| Formula | Symmetry | Method | Result |
|---|---|---|---|
| In2CrF6 (indium chromium fluoride) | #12 | r²SCAN+U+rVV10 | mean net atomic charge of In from Bader analysis 1.22 e; mean net atomic charge of Cr from Bader analysis 2.07 e; mean net atomic charge of F from Bader analysis -0.75 e |
| Ba3La7Cr7Ti3O30 | P1 | r²SCAN+U | mean net atomic charge of Ba from Bader analysis 1.56 e; mean net atomic charge of La from Bader analysis 2.15 e; mean net atomic charge of Cr from Bader analysis 1.86 e; mean net atomic charge of Ti from Bader analysis 2.35 e; mean net atomic charge of O from Bader analysis -1.33 e |
| HgSb2 | I41/amd | r²SCAN+rVV10 | mean net atomic charge of Hg from Bader analysis -0.11 e; mean net atomic charge of Sb from Bader analysis 0.05 e |
| La3Pd2AgIn3 intermetallic | #189 | r2SCAN | mean net atomic charge of La from Bader analysis 1.44 e; mean net atomic charge of Pd from Bader analysis -1.29 e; mean net atomic charge of Ag from Bader analysis -0.80 e; mean net atomic charge of In from Bader analysis -0.31 e |